DFT results

Compound, Space group, Case, Functional, Remark, Result
Cd3In2SiO8, No. 8, -2% (100) biaxial strain, GGA-PBE, -, strain energy 5.626 meV/atom; average of the two in-plane principal stresses (tension taken as positive) -3.216 GPa
Mo3SnS4Se4, No. 25, "(010) in-plane biaxial strain of -2.25%, no out-of-plane cell relaxation", PBE+D3(BJ), doubtful, strain energy 12.01 meV/atom
GeSi3C3Sn, Cm, -0.5% biaxial strain in the (100) plane, PET-OMat-S (machine-learned potential), -, strain energy 0.682 meV/atom; average of the two in-plane principal stresses (tension taken as positive) -1.632 GPa
PdPtCo2O4, C2/m, -1% biaxial strain in the (010) plane, SevenNet-l3i5 (machine-learned potential), -, strain energy 2.311 meV/atom; average of the two in-plane principal stresses (tension taken as positive) -3.450 GPa
RhPt, No. 166, under +1.2% shear between [1-100] and [11-20], PET-OMAD-S (machine-learned potential), -, strain energy 0.789 meV/atom; shear component of the stress tensor 1.485 GPa
Ta2InSnS4, No. 187, "uniaxial [0001] strain of +1.5%, laterally clamped", PET-OMat-S (machine-learned potential), -, strain energy 1.790 meV/atom; uniaxial stress (tension positive) 1.690 GPa
GaAlNP, Pmm2, +1% biaxial strain in the (001) plane, GGA-PBEsol, -, strain energy 1.513 meV/atom; average of the two in-plane principal stresses (tension taken as positive) 1.670 GPa
hexagonal Li3P, P63/mmc, +0.5% biaxial strain in the (11-20) plane, MACE-MPA-0+D3(BJ) (machine-learned potential), -, strain energy 0.250 meV/atom; average of the two in-plane principal stresses (tension taken as positive) 0.570 GPa